First-principles data

With GGA-PBEsol, we obtain for BaNi2Si [R3m] a theoretical band gap E_g of 0.00 eV.
Calculations on the Ti-Nb-Co compound TiNbCo4 [#51] with PBEsol+DMFT yield a theoretical band gap E_g of 0.00 eV.
Calculations on Gd2CrO6 [I-42m] (on the lattice of Gd2MoO6) with r²SCAN yield a largest on-site spin moment of 6.755 μ_B.
With SevenNet-l3i5 (machine-learned potential), we obtain for the Ba-Au-Ag compound BaAuAg [#12] a K_0 of 40 GPa.